First-principles data

PBEsol ΔSCF on r2SCAN+rVV10 geometries gives a surface O atom (bonded to 3 Hf, and to Al of the adsorbate; 3.1 Å below the adsorbate-free surface's top heavy atom) beside intact adsorbed AlMe2Cl on amorphous HfO$_2$ with a surface fluorine density of 6.7 nm⁻² (adsorbed at an areal density of 0.84/nm²) (remark: its lab check passed, but had no case like this; one small patch, and a learned potential made the glass; the surface is metastable, as it has a lower form) a core-level O 1s binding energy (from the vacuum level of the adsorbate-free surface, calibrated to one measured line) of 536.70 eV and a core-level O 1s binding-energy shift (relative to the substrate's own line) of 0.92 eV. r2SCAN ΔSCF on r2SCAN+rVV10 geometries gives a surface O atom (bonded to Si, and to Ga of the adsorbate; 0.4 Å below the adsorbate-free surface's top heavy atom) beside the adsorbed product of the step O-GaEt2* + NH3 → O-GaEt(NH2)* + C2H6 (earlier: GaEt3 binds at O-H and loses Et as C2H6) on α-cristobalite SiO2(101) with 4.9 single silanols per nm² (coverage 0.61 per nm²) (remark: its lab check passed, but had no case like this; the product may have lower forms) a core-level O 1s binding energy (from the vacuum level of the adsorbate-free surface, calibrated to one measured line) of 536.85 eV, a core-level O 1s binding-energy shift (relative to the substrate's own line) of -1.12 eV, an initial-state part of the O 1s shift (relative to the substrate's own line) of -0.62 eV and a final-state (screening) part of the O 1s shift (relative to the substrate's own line) of -0.50 eV. HSE06 ΔSCF on r2SCAN+rVV10 geometries predicts that a surface O atom (bonded to 2 H and Zn; donating 2 H bonds to O; 0.5 Å above the adsorbate-free surface's top heavy atom) beside reacted SiHMe3 (split into C3H9Si (on O) and H (on Zn)) on hydroxyl-covered wurtzite-type ZnO(0001) bearing 5.6 bridge-bonded OH groups per square nanometer (adsorbed at an areal density of 0.92/nm²) (remark: its lab check passed, but had no case like this; the slab has an unscreened polarization field; the slab's own field lowers the top's lines by roughly 0.2 eV against the substrate's; other products may be lower) has a core-level O 1s binding energy (from the vacuum level of the adsorbate-free surface, calibrated to one measured line) of 536.08 eV and a core-level O 1s binding-energy shift (relative to the substrate's own line) of 2.97 eV. PBEsol ΔSCF on r2SCAN+rVV10 geometries gives a surface O atom (bonded to 5 Al; 2.1 Å below the adsorbate-free surface's top heavy atom; one of 3 alike) beside reacted SiMe2Cl2 (split into C2H6ClSi (on O) and Cl (on Al)) on bare (0001) surface of α-Al$_2$O$_3$ (adsorbed at an areal density of 0.73/nm²) (remark: its lab check passed, but had no case like this; other products may be lower) a core-level O 1s binding energy (from the vacuum level of the adsorbate-free surface, calibrated to one measured line) of 535.98 eV and a core-level O 1s binding-energy shift (relative to the substrate's own line) of 0.52 eV.